First-principles data

rVV10 predicts that ZrHfSe2Te2 (#6) has a volume per atom of 29 Å3/atom. SevenNet-0 (machine-learned potential) gives the (1 0 0) facet of IrCs2FCl5 (#107) (10.7 Å slab) a γ_surf of 0.1 J m⁻². r2SCAN+rVV10 predicts that the (1 1 0) facet of CrSr2BaF8 (#2) (10.6 Å slab) has a largest on-site spin moment of 3.274 μB. PET-OMat-S (machine-learned potential) predicts that the (0 0 1) facet of NiCo6Ti5 (#71) (5.9 Å slab) has a γ_surf of 2.1 J m⁻². DFT-r2SCAN gives a neutral In-on-Hg antisite defect (11-fold site) in InHg10Ba3 (#12) (28-atom cell, chemical potentials of the pure elements) an E_f of 0.0 eV. DFT-PBEsol predicts that Co4Pd3 (P3m1) has a density of states N(E) averaged over approximately E_F ± 0.4 eV of 1.033 states/eV per atom, a spin polarization P close to the Fermi level of -64.22 % and a largest on-site spin moment of 1.975 μB. rVV10 gives a two-dimensional structure of Sc2Sb2Se3Te3 (#8) (3-layer stack) a cleaving energy of 0.5 J m⁻². evGW0@PBEsol predicts that Ga4SiGeSe2 (I-4) has a computed band gap of 1.5 eV. DFT-HSE06 gives perovskite CrInO3 (remark: not the ground state) a computed band gap of 2.8 eV. r2SCAN+rVV10 gives a neutral Si vacancy in Fe2CaSiP (#107) (25 atoms/cell) (remark: doubtful: the cells may be in different spin or electronic states, so their differences needn't come from the stated change) a density of states N(E) averaged over approximately E_F ± 0.4 eV of 0.522 states/eV per atom and a cell spin magnetic moment of 9.796 μB. r2SCAN+SOC gives AuRhMg2 (#123) a density of states N(E) averaged over approximately E_F ± 0.4 eV of 0.270 states/eV per atom. SevenNet-l3i5 (machine-learned potential) gives the (10-10) facet of PdSc6Si2 (#189) (6.3 Å slab) a γ_surf of 1.0 J m⁻².